First-principles data

When H interstitial at the Σ5 (210)[001] symmetric tilt grain boundary in CsCl-type NiAl (area per solute atom of 0.73 nm²) is calculated with PBEsol (remark: not checked against measurements), the effect of solute on work of separation, per solute atom, Rice-Wang (positive = cohesion-enhancing, negative = embrittling), ground-state solute site on either fracture surface is -0.67 eV.

When the gas-phase dissociation SnH3(SiMe3)⁺ → SnH3 + SiMe3⁺ is calculated with ωB97M-V//ωB97X-D3(BJ) (remark: not checked against measurements), the ΔE of dissociation at 0 K is 0.83 eV.

When substitutional Al neighboring substitutional B (AlC–BC) in diamond (C) (most stable geometry for each charge state) is calculated with r2SCAN, the Ω_rel for q = -1 with EF at the valence-band maximum is 11.6 Å³, the V_rel (q = -1, EF = CBM) is 10.8 Å³, the slope of defect formation energy vs. (001) biaxial tensile strain, charge state -1, Fermi level at VBM is -584 meV/%, the rate of change of the formation energy with uniaxial-stress tensile strain along [110], q = -1, Fermi energy at the valence band edge, lowest value over orientations is -329 meV/% and the max ∂E_form/∂ε for [110] uniaxial stress, tension positive, maximum taken over orientations, charge state q = -1, εF = VBM is -248 meV/%.

We ran r2SCAN+rVV10 on HfO2 in the antipolar Pbca phase with Sn substituting on 3.12% of cation sites and uncompensated V_O on 1.56% of O sites (zero external stress, random alloy modelled by one Hf31SnO63 SQS) (remark: not checked against measurements) and found that its shortest edge length of the pseudo-cubic unit cell is 4.981 Å, its second-longest pseudocubic lattice parameter is 5.059 Å and its length of the longest pseudocubic cell edge is 5.226 Å.

When Ba-doped m-ZrO2 (P21/c), 6.25 cat% Ba, with 3.12% compensating O vacancies (coherent with the (111) plane of the polar phase at 0% biaxial strain, in its own most stable orientation, one SQS supercell (Zr30Ba2O62)) is calculated with r2SCAN+rVV10 (remark: not checked against measurements; the monoclinic phase is strongly distorted), the mean strain-clamped static permittivity, electronic plus ionic is 22.3, the zero-frequency out-of-plane permittivity, strain-clamped, with long axis roughly 55° and twofold axis roughly 55° from the film normal and the normal in the obtuse monoclinic angle is 24.7, the average ion-clamped dielectric constant ε∞ is 5.01, the smallest principal value of εr^S (static) is 20.1, the middle principal static relative permittivity at fixed strain is 21.4 and the highest principal static k value at fixed strain is 25.3.

We ran DD-RSH-CAM on the Li interstitial (Li(i)) in rutile TiO2 (remark: a lower state may be missing; this method missed its lab check on levels) and found that its E_ZPL (hole capture, initial charge 0) is 3.45 eV, its Franck–Condon shift for hole capture at charge 0 is 1.08 eV, its mean phonon energy ħω for hole capture at q = 0 is 82 meV, its lower bound on the Huang–Rhys factor S for hole capture in charge state 0 is 13.1, its classical hole capture barrier from the configuration coordinate diagram (initial charge 0) is 1.30 eV and its Eem (radiative h⁺ capture, initial charge 0) is 2.37 eV.

We ran LDA on polar o-Hf0.25Zr0.75O2 with 3.12% of the cations replaced by Ce (fully relaxed, one Zr24Hf7CeO64 special quasirandom structure (SQS), single-domain, x_1 along the long axis and x_3 along P, with P referenced to fluorite) (remark: not checked against measurements) and found that its piezoelectric coefficient e33 is -1.79 C m⁻², its piezoelectric coefficient e31 is -1.20 C m⁻², its piezoelectric coefficient e32 is -1.65 C m⁻², its piezoelectric coefficient e15 is -0.16 C m⁻² and its piezoelectric coefficient e24 is 0.76 C m⁻².

We ran r2SCAN+rVV10 on a surface O atom (bonded to 4 Al; 2.3 Å below the surface's top heavy atom; one of 10 alike) of hydroxylated α-Al2O3(1-102), with 4.1 terminal OH and 4.1 bridging OH per nm² and found that its distance from O to its nearest bonded Al neighbour is 1.88 Å and its maximum bond distance r_max(O–Al) is 2.01 Å.